[MACE-MPA-0 (machine-learned potential)] hexagonal Hf1 N2 W1 (P6̄m2, hexagonal): formation energy = -0.77 eV/atom
[DFT (LDA)] orthorhombic Al1 As2 In2 Sb1 (Imm2, orthorhombic): calculated band gap = 0.00 eV
[LAK] orthorhombic ordered Mo₀.₅W₀.₅Si₂ (Pmmn, orthorhombic), 2 + 2 superlattice (remark: doubtful: it includes the strain energy of another functional's geometry): formation energy = -0.30 eV/atom
[MACE-MPA-0 (machine-learned potential)] tetragonal ordered HfCo₂Si₀.₅Ge₀.₅ (P4/mmm, tetragonal), 1 + 1 superlattice: atomic volume = 13.4 Å³ per atom
[DFT-PBEsol] Cd2ZnHgSe2Te2 (Pm), 1 + 1 superlattice: calculated band gap = 0.00 eV
[DFT (LDA)] Cd1 Cl2, free-standing 2D crystal, two layers, turned 180°, Cl over Cl: interlayer binding energy of the bilayer = 0.052 J m-2
[r²SCAN+D3(BJ)] monoclinic Nb1 S2 Se2 W1 (Pm, monoclinic): mean interatomic distance between niobium and its 6 nearest neighbouring atoms = 2.515 Å
[PBE+D3(BJ)] Nb1 S1 Se1, free-standing 2D crystal, two layers, parallel, Se over a hollow: density of states within about 0.2 eV of the Fermi energy = 0.894 states/eV per atom, interlayer binding energy of the bilayer = 0.566 J m-2
[SCAN] A15 Nb₃Ir (remark: doubtful: it includes the strain energy of another functional's geometry): formation energy = -0.57 eV/atom
[MS2] cubic W (Im3̄m, cubic): calculated band gap = 0.00 eV; vs lab value: band gap 0 eV (a metal, no gap)
[DFT-r2SCAN] ordered InTe₀.₅Se₀.₅, free-standing 2D crystal, two layers, parallel, Se over Te (remark: doubtful): conduction band minimum below the vacuum level = 4.03 eV
[PBE+D3(BJ)] Sb1 Sc1 Se2 Te1, free-standing 2D crystal (remark: doubtful): conduction band minimum below the vacuum level = 4.00 eV